Computed values

[r²SCAN with independent particles and G0W0's gap] SrIn2P2 in P63/mmc, gap: G0W0, wavelength: 589, thickness: 500: absorption coefficient at 589 nm = 2.93 per μm, photovoltaic efficiency limit for an absorber thickness of 500 nm = 24.8 %